formula & theory & remark & thermochemical threshold energy at 0 K [eV] \\
\hline
gas-phase dissociative electron attachment e⁻ + Mo(NtBu)(OH)2 → Mo(OH)2 + NtBu⁻ & r²SCAN-D4//ωB97X-D3(BJ) & not checked against measurements; a ground state's spin is unsure & 4.36 \\